Formula	Space group	Case	Method	Result
Ta2Si	I4/mcm, #140	copper incorporated on the silicon sublattice, 1 out of 8	GGA-PBEsol	average DOS within approximately ±0.4 eV of the Fermi level 0.581 states/eV per atom
VOF	Pnma	(001) surface, 10.3 Å film	HSE	E_surf 2.18 J m⁻²